Calculations on the etch step (*Ge)2(*GeH)GeF + H2O(g) → (*Ge)(*GeH)GeF(OH) + *GeH (H2O breaking the Ge-Ge back bond) on Ge(100)-(2×1), with one H on each dimer atom (1.28 nm² cell) with r²SCAN+rVV10 yield a length of the new Ge-O bond in the product of 1.79 Å and a length of the new Ge-H bond in the product of 1.54 Å.
Calculations on the reaction Ge2H6 → GeH3* + GeH3* (opening one of the surface's Si-O bonds) on amorphous SiO₂ after drying, with exposed, strained Si and a free OH coverage of 1.4 per nm² (1.45 nm² periodic slab model) with r²SCAN+rVV10 (remark: one patch of a glass that a learned potential made; the slab has a lower form) yield a length of the new Ge-O bond in the product of 1.83 Å and a length of the new Ge-Si bond in the product of 2.36 Å.